First-principles data

Q: What does PET-OMat-S (machine-learned potential) give for Ac₂ZnGe (space group Fm-3m, cubic) (with the lattice vectors of Ac₂ZnSn)?
A: The longitudinal speed of sound in a polycrystal is 2.602 km/s, the transverse speed of sound in a polycrystal is 1.370 km/s and the elastic Debye temperature is 143.1 K.

Task: estimate the MACE-MPA-0+D3(BJ) (machine-learned potential) result for InAlBi2 (space group F-43m).
Answer: longitudinal speed of sound in a polycrystal 2.825 km/s, transverse speed of sound in a polycrystal 1.168 km/s and elastic Debye temperature 120.7 K

Task: estimate the DFT (PBE) result for Al4P2AsSb (space group Amm2).
Answer: longitudinal speed of sound in a polycrystal 6.114 km/s, transverse speed of sound in a polycrystal 3.495 km/s and elastic Debye temperature 402.9 K

Q: What does MACE-MPA-0 (machine-learned potential) give for Ba2FeWO6 (space group Fm-3m)?
A: The longitudinal speed of sound in a polycrystal is 4.448 km/s, the transverse speed of sound in a polycrystal is 1.643 km/s and the elastic Debye temperature is 228.1 K.